Calculated properties

r2SCAN meta-GGA gives Li2Mg8Ni [C2/m] a resistivity–mean free path product along the worst axis of 14.9 ×10⁻¹⁶ Ω m².
r2SCAN meta-GGA gives Pd5 Sn1 Y1 [P4/mmm, tetragonal] a resistivity–mean free path product along the worst axis of 26.7 ×10⁻¹⁶ Ω m².